DFT results

According to r²SCAN+rVV10//rev-vdW-DF2, atomic Br adsorbed on Al-terminated D023-ZrAl3(110) (remark: the same calculation in rev-vdW-DF2 missed its lab check) has an energy of adsorption (negative = exothermic) of -3.71 eV and a formation energy relative to HBr(g) and H₂(g) of -2.02 eV.

According to r²SCAN+rVV10, CF₂/α-Al₂O₃(0001), hydroxylated (terminal OH: 5.1 nm⁻², bridging OH: 5.1 nm⁻²) (adsorbed as the whole molecule, 0.73 per square nanometre) (remark: not checked against measurements; at best metastable, as a reacted form is lower in r2SCAN+rVV10; a bond of the surface opens) has an adsorption energy, defined as E(adsorbate/surface) − E(surface) − E(free adsorbate) of -1.20 eV.

According to RPBE//rev-vdW-DF2, atomic I adsorbed on Ru/Si-terminated CsCl-type RuSi(110) precovered with 5.1 I per nm² (slab cell with a surface area of 0.97 nm²) (remark: the same calculation in rev-vdW-DF2 missed its lab check on clean surfaces) has an energy of adsorption (negative = exothermic) of -1.12 eV and a shift in adsorption energy vs. the clean surface (positive if weaker) of 1.00 eV.

According to RPBE//rev-vdW-DF2, Pt(111) with adsorbed cyclo-CH₂CH₂CH₂CHCH (remark: the same calculation in rev-vdW-DF2 missed its lab check) has an energy of adsorption (negative = exothermic) of -0.38 eV and a formation energy relative to CH₄(g) and H₂(g) of 4.99 eV.

At the HSE06-D3//r²SCAN+rVV10 level, SiMe3Cl adsorbed on α-cristobalite SiO2(101) with 4.9 NH2 per nm² (adsorbed as the whole molecule, 0.61 per square nanometre) (remark: not checked against measurements; the surface is metastable, as it has a lower form) shows an adsorption energy, defined as E(adsorbate/surface) − E(surface) − E(free adsorbate) of -0.55 eV.

According to RPBE//rev-vdW-DF2, Rh(100) with adsorbed BH₂OC(CH₃)(CHC(CH₃)(O)) (remark: the same calculation in rev-vdW-DF2 missed its lab check; a lower, chelated state may have been missed; some starts fell apart, so it may be short-lived) has an energy of adsorption (negative = exothermic) of -0.15 eV and an E_form using BH₃, H₂O, CH₄ and H₂ gases as references of 4.49 eV.

At the ωB97M-V//r²SCAN+rVV10 level, SiMe3(NHSiMe3) adsorbed on hydroxylated wurtzite ZnO(0001), with 5.6 bridging OH per nm² (adsorbed as the whole molecule, 0.92 per square nanometre) (remark: not checked against measurements; the slab has an unscreened polarization field; a bond of the surface opens) shows an adsorption energy, defined as E(adsorbate/surface) − E(surface) − E(free adsorbate) of -1.00 eV.

At the optB88-vdW//rev-vdW-DF2 level, MoI4 adsorbed on Si-terminated Mo3Si(110) precovered with 8.9 Si per nm² (1.35 nm² cell) (remark: the same calculation in rev-vdW-DF2 missed its lab check on clean surfaces) shows an energy of adsorption (negative = exothermic) of -2.70 eV.

According to optB88-vdW//rev-vdW-DF2, CH₃* on PF₃-precovered Ru(0001), 2.9 PF₃ nm⁻² (slab cell with a surface area of 1.02 nm²) (remark: the same calculation in rev-vdW-DF2 missed its lab check on clean surfaces) has an energy of adsorption (negative = exothermic) of -2.36 eV and a shift in adsorption energy vs. the clean surface (positive if weaker) of -0.03 eV.

At the optB88-vdW//rev-vdW-DF2 level, WF₆ adsorbed on Si-terminated tetragonal WSi₂(112) precovered with 4.8 CH₃ per nm² (slab cell with a surface area of 1.24 nm²) (remark: the same calculation in rev-vdW-DF2 missed its lab check on clean surfaces) shows an energy of adsorption (negative = exothermic) of -0.65 eV.

According to optB88-vdW//rev-vdW-DF2, I adatom on Si-terminated TaSi₂(101̄2) at an Si precoverage of 15.7 nm⁻² (slab cell with a surface area of 1.53 nm²) (remark: the same calculation in rev-vdW-DF2 missed its lab check on clean surfaces; the surface itself rearranges; the layer rearranges into a lower form than its reference; the layer is metastable) has an energy of adsorption (negative = exothermic) of -2.51 eV and a shift in adsorption energy vs. the clean surface (positive if weaker) of 0.24 eV.

According to HSE06-D3//r²SCAN+rVV10, CO₂ adsorbed on the clean β-Si₃N₄(0001) surface (adsorbed as the whole molecule, 0.67 per square nanometre) (remark: not checked against measurements; the surface is metastable, as it has a lower form) has an adsorption energy, defined as E(adsorbate/surface) − E(surface) − E(free adsorbate) of -3.74 eV.

At the rev-vdW-DF2//r²SCAN+rVV10 level, Hf(NMe2)4 adsorbed on graphite(0001) (adsorbed as the whole molecule, 0.77 per square nanometre) (remark: not checked against measurements) shows an adsorption energy, defined as E(adsorbate/surface) − E(surface) − E(free adsorbate) of -0.70 eV.

According to RPBE, NH₂ on the bare ZrN(100) surface (adsorbed as the whole molecule, 0.73 per square nanometre) (remark: the same calculation in r2SCAN+rVV10 missed its lab check; the program warned about an electronic state) has an adsorption energy, defined as E(adsorbate/surface) − E(surface) − E(free adsorbate) of -2.93 eV.

At the r²SCAN+rVV10 level, SiHCl₃ on hydroxylated β-Ga₂O₃(010) carrying 5.8 on-top and 5.8 bridging OH groups per square nanometre (adsorbed as the whole molecule, 0.73 per square nanometre) (remark: not checked against measurements; at best metastable, as a reacted form is lower in r2SCAN+rVV10; a bond of the surface opens) shows an adsorption energy, defined as E(adsorbate/surface) − E(surface) − E(free adsorbate) of -1.48 eV.

According to HSE06-D3//r²SCAN+rVV10, O₂ on GaN(0001) with Cl:top-Ga = 3:4 (adsorbed as the whole molecule, 0.95 per square nanometre) (remark: not checked against measurements; the slab has an unscreened polarization field) has an adsorption energy, defined as E(adsorbate/surface) − E(surface) − E(free adsorbate) of -0.09 eV.